We ran PET-OMat-S (machine-learned potential) on ZnBiS (Pnma) and found that its V/N is 27.7 Å³/atom.